Calculated properties

When rhombohedral La4Y2O9 (space group R3) ((0001) biaxial strain, ε = -0.5%) is calculated with B3LYP+D3(BJ)-ATM, the theoretical energy band gap is 5.94 eV. We ran LDA on trigonal Ge3C (space group P3m1) (-2.4% axial strain in the [11-20] direction) and found that its theoretical energy band gap is 0.00 eV.